Simulation summary

| crystal | space group | case | method | remark | result |
|---|---|---|---|---|---|
| Y₅Bi₄Te | I4/m, tetragonal | - | r2SCAN+rVV10 | - | density 7.61 g/cm³; energy above the lowest-energy combination of other phases 1 meV per atom; cohesive energy 4.69 eV per atom; Fermi-level density of states 0.23 per eV per atom |
| Hf₃C₂N | P3̄m1, trigonal | - | DFT-r2SCAN | - | K0 256 GPa |
| Ni3S8 | R-3 | - | DFT-r2SCAN | the magnetic order is undecided | magnetic moment 0.10 μB per atom |
| Zr2Nb2C3 | R-3m | - | DFT-r2SCAN | - | enthalpy of formation -0.82 eV per atom |
| Ca3SnTe4 | P4/mmm | (210) surface | DFT-r2SCAN | - | surface energy 0.44 J m-2 |
| rankinite (Ca₃Si₂O₇) | - | P on the O site | r2SCAN, against HSE06's band edges | - | peak emission energy Eem of the defect 2.42 eV; classical capture barrier 1.47 eV |
| RbNdW₂O₈ | C2/c, monoclinic | neutral missing O atom | DFT-r2SCAN | 4f moments left out | change in total cell magnetization due to one vacancy 0.00 Bohr magnetons |
| GdCuZn₂ | Cmcm, orthorhombic | - | DFT-r2SCAN | - | surface energy for the energetically favored orientation and termination 1.13 J m-2 |